Q: What does PBEsol give for Sn3Si6C [Imm2]?
A: The lowest optical phonon at the zone centre (negative if imaginary) is 52.91 cm⁻¹.

Task: estimate the HSE06 result for Ba4N2HCl [R-3m, no. 166] (remark: without LO-TO splitting).
Answer: highest zone-center phonon frequency 733 cm-1

Task: estimate the HSE06 result for Cd4AsP7 [P2] (remark: doubtful: it includes the strain energy of another functional's geometry).
Answer: energy of mixing from CdAs2 and CdP2 in the I4122 structure 7.053 meV/atom

Q: What does PBEsol give for ordered AlP0.4As0.6 [I-4m2, no. 119]?
A: The elastic constant C13 is 58.97 GPa, the elastic constant C33 is 114.9 GPa, the elastic constant C44 is 54.23 GPa, the Poisson's ratio (Hill average) is 0.272, the Vickers hardness (empirical estimate) is 6.323 GPa and the longitudinal speed of sound in a polycrystal is 6.461 km/s.

Q: What does DD-r2SCANH give for InSiS3 [P-31m]?
A: The computed band gap is 2.7 eV.

Q: What does r²SCAN give for YSc2InN4 [I-4m2] (-2.4% biaxial strain in the (001) plane, other dimensions held)?
A: The mean distance to the nearest neighbour is 2.241 Å, the shortest distance from Y to its first shell of neighbours is 2.278 Å and the longest distance from Y to its first shell of neighbours is 2.402 Å.

Task: estimate the r2SCAN+rVV10 result for BaCu2GeSe4 [I222, no. 23] (remark: doubtful: the gap is so narrow that the bands may be inverted).
Answer: hole mass (harmonic mean over directions) 0.454 m_e

Q: What does r²SCAN give for BeCdHg2Te4 [I-4, no. 82]?
A: The mean electron effective mass is 0.07 m_e.

Q: What does B1WC give for HgZn3S2Te2 [R3m]?
A: The computed band gap is 0.2 eV.

Q: What does HISS+SOC give for Pd3AuZn4 [P4/mmm, no. 123]?
A: The density of states within about 0.2 eV of the Fermi level is 0.192 states/eV per atom.

Q: What does DD-RSH-CAM give for SrVNO2 [P4mm, no. 99]?
A: The computed band gap is 3.4 eV.

Task: estimate the HSE06 result for Rb4KH5 [R-3m].
Answer: formation energy -0.2 eV/atom

Task: estimate the revPBE0 result for Na2RuZnC6N6 [Fm-3m, no. 225].
Answer: computed smallest direct gap 5.131 eV

Q: What does LDA give for TiSTe [P-6m2, no. 187] (on the lattice of MoSTe)?
A: The density of states within about 0.2 eV of the Fermi level is 0.933 states/eV per atom.

Task: estimate the TASK result for BeZnSe2 [Pmn21].
Answer: computed smallest direct gap 3.780 eV

Q: What does SevenNet-l3i5 (machine-learned potential) give for Sr2CaBN3 [P4/mmm]?
A: The formation energy is -1.0 eV/atom.

Q: What does r2SCAN+rVV10 give for C40 VSi2 [P6222, no. 180]?
A: The formation energy is -0.5 eV/atom.
Experimentally, it has a formation enthalpy of -122 kJ/mol (298 K, Knudsen effusion mass spectrometry).

Q: What does HSE06+BSE give for RbYTe2 [P63/mmc, no. 194]?
A: The binding energy of the lowest direct exciton is 0.372 eV.

Q: What does r²SCAN give for Ba2ZnF6 [P-3m1, no. 164]?
A: The computed band gap is 6.7 eV.

Task: estimate the r²SCAN result for Ba2IrCu [R3m] (-1.5% biaxial strain in the (0001) plane).
Answer: lowest optical phonon at the zone centre (negative if imaginary) 56.26 cm⁻¹

Task: estimate the PBEsol result for Fe3As2 [P-3m1, no. 164].
Answer: elastic constant C13 140.6 GPa, elastic constant C33 183.0 GPa, elastic constant C44 79.08 GPa, largest spin moment on one atom 0.961 μB, Poisson's ratio (Hill average) 0.334 and longitudinal speed of sound in a polycrystal 5.497 km/s

Q: What does HSE06 give for MgHgZnCdTe4 [Cm]?
A: The computed band gap is 1.4 eV.

Q: What does r²SCAN give for Tl4AgBr3I2 [C2/m]?
A: The hole mass (harmonic mean over directions) is 0.980 m_e.

Task: estimate the SevenNet-l3i5 (machine-learned potential) result for Cd4Zn3S6Se [R3m, no. 160] (-0.5% biaxial strain in the (0001) plane).
Answer: lowest optical phonon at the zone centre (negative if imaginary) 22.41 cm⁻¹